Computed values

PBE0-D3(BJ) gives gaseous [CaH2]2 a shortest Ca-H distance (centre to ligand) of 2.038 Å, a longest Ca-H distance (centre to ligand) of 2.284 Å, an intrinsic atomic orbital charge on the central Ca of 1.60 e, a Bader charge on the central Ca of 1.46 e and a distance between the two central atoms of 2.996 Å.